PBEsol on r2SCAN+rVV10 geometries run on substrate-free ZrO2 film with a thickness of 6 cation layers, cut parallel to the (001) plane of the polar Pca21 crystal, polar axis [001], 1×2 slab with 2 OH⁻ added to the positively poled face and 2 H⁺ to the negatively poled face, 2 Zr replaced by Nd and 1 O removed per 53 Å² cell, Nd in the outermost cation layer of the positively poled face (remark: not checked against measurements; includes a lasting rearrangement of the host) finished: Nd solution energy with hexagonal Nd2O3 as source and monoclinic ZrO2 as sink = -0.530 eV per Nd